Formula & Space group & System & Method & Result \\
\hline
orthorhombic Cr3SiO8 & Pmmm, no. 47 & +0.8% uniaxial strain along [001] & PBE & maximum first-shell bond length around oxygen 1.996 Å; average strain perpendicular to the loading direction -0.089 % \\
orthorhombic ZrPtSi2 & Pmc2_1, no. 26 & -2% uniaxial strain along [010] & PBEsol & density of states within about 0.2 eV of the Fermi energy 0.508 states/eV per atom; elastic strain energy 4.066 meV/atom; uniaxial stress (+ tensile, − compressive) -3.950 GPa \\
trigonal TlGaSSe & P3m1, no. 156 & - & HSE06 & calculated E_gap 0.76 eV \\
rhombohedral Y4GaN5 & R-3m, no. 166 & - & PBEsol & orientationally averaged effective hole mass (harmonic average) 0.497 m0 \\
rhombohedral MgZn4S3Se2 & R3m, no. 160 & -2.4% biaxial strain in the (0001) plane, other dimensions held & PBEsol & orientationally averaged effective hole mass (harmonic average) 0.363 m0; elastic strain energy 13.43 meV/atom; average in-plane stress (tensile positive) -4.252 GPa \\
SnS2 & - & nanosheet & r²SCAN & softest optical mode frequency at q = 0 (negative if unstable) 198.3 cm-1 \\
Mo3Ni3B & Fd-3m & - & PBE & magnetic moment per atom 0.00 μ_B/atom \\
tetragonal Zr2Si & I4/mcm, no. 140 & on the lattice of Zr2Ga & PBEsol & density of states within about 0.2 eV of the Fermi energy 0.608 states/eV per atom \\